Computed values

Compound	Symmetry	Functional	Result
Sc4FePt	No. 15	r2SCAN	closest Sc–Fe contact distance 2.63 Å; closest Sc–Pt contact distance 2.77 Å
CsPb2AlCl8	No. 2	r²SCAN+rVV10	closest Al–Cl contact distance 2.31 Å; closest Pb–Cl contact distance 2.75 Å; closest Cs–Cl contact distance 3.47 Å
Nd2V2O4(SeO3)4·H2O	C2/c	r2SCAN	closest H–O contact distance 0.97 Å; closest V–O contact distance 1.58 Å; closest Se–O contact distance 1.68 Å; closest Nd–O contact distance 2.44 Å
TiMo7	No. 166	r2SCAN	Mo–Mo nearest-neighbor distance 2.69 Å; closest Ti–Mo contact distance 2.73 Å